TaAg<sub>5</sub>Zn<sub>4</sub> (P4/mmm, tetragonal) was studied in MACE-MPA-0 (machine-learned potential), where its cell volume per atom equals 16 Å^3/atom.